titanium lead sulfide TiPb2S6 in P-3m1, -0.75% (0001) biaxial strain
functional: PBE+D3(BJ)
unit cell dimension a: 3.656 Å
length of lattice vector c: 16.95 Å
density: 5.540 g cm⁻³
nearest-neighbor distance averaged over all atoms: 2.594 Å
smallest first-neighbour distance of lead: 2.651 Å
longest Pb–X distance (X = first-shell neighbor): 2.654 Å